Calculated properties

transition-state theory on r2SCAN+rVV10 predicts that the reaction OctSH → C8H17S* + H* (by S-H scission, with the H going to the surface's N; OctSH = 1-octanethiol) on clean TiN(100) (1.78 nm² surface unit cell, gas-phase pressure of 10 Pa) (remark: this method missed its lab check on sticking probabilities) has a log10 of the frequency factor for reaction of the adsorbed molecule in s⁻¹ at 250 °C of 12.7 and a decadic logarithm of the rate coefficient in s⁻¹ for reaction out of the adsorbed state at 250 °C of 10.9.
transition-state theory on r2SCAN+rVV10 gives the reaction O-H* + MoOCl4 → O-MoCl4(OH)* on a-SiO$_{2}$ with an OH site density of 4.1 sites/nm² (1.45 nm² surface unit cell, gas-phase pressure of 10 Pa) (remark: this method missed its lab check on sticking probabilities; one patch of a glass that a learned potential made; the slab has a lower form; with estimated vibrations) a log10 of the frequency factor for reaction of the adsorbed molecule in s⁻¹ at 250 °C of 12.3 and a decadic logarithm of the rate coefficient in s⁻¹ for reaction out of the adsorbed state at 250 °C of 5.8.
transition-state theory on r2SCAN+rVV10 gives the reaction [C2H3O2]* + Ru(EtCp)(dmpd) → dmpd* + [C2H3O2]Ru(EtCp)* (Ru(EtCp)(dmpd) = (2,4-dimethylpentadienyl)(ethylcyclopentadienyl)ruthenium) at a full inhibitor layer of acetic acid (bound by AcOH → C2H3O2* + ½ H2; 7.6 per nm²), less one molecule per cell, on clean (0001) facet of Ru (1.57 nm² surface unit cell, gas-phase pressure of 10 Pa) (remark: not checked against measurements; from a constrained structure, not a true saddle; with estimated vibrations) a log10 of the frequency factor for reaction of the adsorbed molecule in s⁻¹ at 250 °C of 14.0 and a decadic logarithm of the rate coefficient in s⁻¹ for reaction out of the adsorbed state at 250 °C of -29.8.
transition-state theory on r2SCAN+rVV10 predicts that the reaction benzotriazole → C6H4N3* + H* (by N-H scission) on a-Al$_{2}$O$_{3}$ with an OH site density of 7.2 sites/nm² (1.11 nm² surface unit cell, gas-phase pressure of 10 Pa) (remark: this method missed its lab check on sticking probabilities; a higher saddle may lie on the way; includes a surface proton's move; one patch of a glass that a learned potential made; other bonds change too; the slab has a lower form; with estimated vibrations) has a log10 of the frequency factor for reaction of the adsorbed molecule in s⁻¹ at 250 °C of 12.3 and a decadic logarithm of the rate coefficient in s⁻¹ for reaction out of the adsorbed state at 250 °C of 7.7.
transition-state theory on r2SCAN+rVV10 predicts that the reaction [C2F3O2]* + HfCp(NMe2)3 → NMe2* + [C2F3O2]Hf(C5H5)(NMe2)2* (HfCp(NMe2)3 = (cyclopentadienyl)tris(dimethylamido)hafnium) at a full inhibitor layer of CF3COOH (bound by CF3COOH → C2O2F3* + ½ H2; 6.1 per nm²), less one molecule per cell, on clean (111) facet of Cu (1.48 nm² surface unit cell, gas-phase pressure of 10 Pa) (remark: not checked against measurements; from a constrained structure, not a true saddle; the adsorbed precursor is ionized, so this holds only at about one per cell; with estimated vibrations) has a log10 of the frequency factor for reaction of the adsorbed molecule in s⁻¹ at 250 °C of 12.7 and a decadic logarithm of the rate coefficient in s⁻¹ for reaction out of the adsorbed state at 250 °C of -3.6.
transition-state theory on r2SCAN+rVV10 gives the reaction HfCl4 → HfCl3* + Cl* at a full inhibitor layer of butanethiol (bound by BuSH + OH* → C4H9S* + H2O; 5.7 per nm²), less one molecule per cell, on wurtzite CoO(0001) with 5.7 bridging OH per nm² (a model of cobalt's native oxide) (1.40 nm² cell, gas at 10 Pa) (remark: not checked against measurements; from a constrained structure, not a true saddle; the top may be a constrained point on the way into the layer; with estimated vibrations) a log10 of the frequency factor for reaction of the adsorbed molecule in s⁻¹ at 250 °C of 12.3 and a decadic logarithm of the rate coefficient in s⁻¹ for reaction out of the adsorbed state at 250 °C of -2.4.
transition-state theory on r2SCAN+rVV10 predicts that the reaction [C4H9S]* + MoO2(acac)2 → acac* + [C4H9S]MoO2(acac) (MoO2(acac)2 = bis(acetylacetonato)dioxomolybdenum) at a full inhibitor layer of butanethiol (bound by BuSH → C4H9S* + ½ H2; 5.9 per nm²), less one molecule per cell, on clean (110) facet of Mo (1.54 nm² surface unit cell, gas-phase pressure of 10 Pa) (remark: not checked against measurements; from a constrained structure, not a true saddle; with estimated vibrations) has a log10 of the frequency factor for reaction of the adsorbed molecule in s⁻¹ at 250 °C of 9.4 and a decadic logarithm of the rate coefficient in s⁻¹ for reaction out of the adsorbed state at 250 °C of -11.6.
transition-state theory on r2SCAN+rVV10 gives the reaction Hf(NEtMe)4 → HfC12H32N4(H)* (in which the surface's O-H bond parts, with what it took from the surface in brackets; Hf(NEtMe)4 = tetrakis(ethylmethylamido)hafnium) at a full inhibitor layer of acetylacetone (enol) (bound by Hacac + OH* → C5H7O2* + H2O; 3.3 per nm²), less one molecule per cell, on a-HfO$_{2}$ with an OH site density of 6.7 sites/nm² (1.19 nm² surface unit cell, gas-phase pressure of 10 Pa) (remark: not checked against measurements; crowded by its periodic images; one patch of a glass that a learned potential made; with estimated vibrations) a log10 of the frequency factor for reaction of the adsorbed molecule in s⁻¹ at 250 °C of 9.4 and a decadic logarithm of the rate coefficient in s⁻¹ for reaction out of the adsorbed state at 250 °C of 0.0.
transition-state theory on r2SCAN+rVV10 gives the reaction Hacac → acac* + H* (by O-H scission, opening one of the surface's Si-N bonds; Hacac = acetylacetone (enol)) on OH/NH-covered β-Si$_{3}$N$_{4}$(0001), with 6.0 OH nm⁻² and 6.0 NH nm⁻² (1.50 nm² surface unit cell, gas-phase pressure of 10 Pa) (remark: this method missed its lab check on sticking probabilities; the slab has a lower form; with estimated vibrations) a log10 of the frequency factor for reaction of the adsorbed molecule in s⁻¹ at 250 °C of 11.5 and a decadic logarithm of the rate coefficient in s⁻¹ for reaction out of the adsorbed state at 250 °C of -8.0.
transition-state theory on r2SCAN+rVV10 predicts that the reaction Hf(NMe2)4 → Hf(NMe2)3* + NMe2* (Hf(NMe2)4 = tetrakis(dimethylamido)hafnium) at a full inhibitor layer of butanethiol (bound by BuSH → C4H9* + S* + ½ H2; 2.7 per nm²), less one molecule per cell, on clean (110) facet of W (1.48 nm² surface unit cell, gas-phase pressure of 10 Pa) (remark: not checked against measurements; with estimated vibrations) has a log10 of the frequency factor for reaction of the adsorbed molecule in s⁻¹ at 250 °C of 12.8 and a decadic logarithm of the rate coefficient in s⁻¹ for reaction out of the adsorbed state at 250 °C of 6.7.
transition-state theory on r2SCAN+rVV10 gives the reaction aniline → C6H6N* + H* (by C-H scission) on bare WC(0001), ending in W (0.88 nm² surface unit cell, gas-phase pressure of 10 Pa) (remark: this method missed its lab check on sticking probabilities; with estimated vibrations) a log10 of the frequency factor for reaction of the adsorbed molecule in s⁻¹ at 250 °C of 13.3 and a decadic logarithm of the rate coefficient in s⁻¹ for reaction out of the adsorbed state at 250 °C of 3.0.
transition-state theory on r2SCAN+rVV10 predicts that the reaction RuO3(OH)* + H2 → RuHO3* + H2O on Cu2O(100) with 5.6 bridging OH per nm² (a model of copper's native oxide), carrying the product of O-H* + RuO4 → O-RuO3(OH)* (1.43 nm² cell, gas at 10 Pa) (remark: not checked against measurements; a higher saddle may lie on the way; a lower path may exist; a spin crossing wasn't calculated; its electronic state is in doubt; the precursor's own reaction is doubtful; with estimated vibrations) has a log10 of the frequency factor for reaction of the adsorbed molecule in s⁻¹ at 250 °C of 10.8 and a decadic logarithm of the rate coefficient in s⁻¹ for reaction out of the adsorbed state at 250 °C of -0.1.
transition-state theory on r2SCAN+rVV10 predicts that the reaction Si2H6 → SiH2(SiH3)* + H* (opening one of the surface's Si-Si bonds) on hydrogen-terminated silicon (110) surface with one H atom on each topmost Si (1.25 nm² surface unit cell, gas-phase pressure of 10 Pa) (remark: this method missed its lab check on sticking probabilities; with estimated vibrations) has a log10 of the frequency factor for reaction of the adsorbed molecule in s⁻¹ at 250 °C of 11.7 and a decadic logarithm of the rate coefficient in s⁻¹ for reaction out of the adsorbed state at 250 °C of -11.8.